Calculated properties

AlI4 adsorbed on Al/Sc-terminated Al3Sc(111) by rev-vdW-DF2 (remark: some starts fell apart, so it may be short-lived) => smallest bond length between I of the adsorbate and Sc of the surface 3.08 Å, d_max(Al-I) within the adsorbate 2.63 Å